Computed values

Compound, Space group, Theory, Volume [Å³ per atom]
Co1 Cr1 Fe1 Si1, F-43m, PET-OMat-S (machine-learned potential), 11.3
rubidium tin bromide, R-3c, r²SCAN, 37.9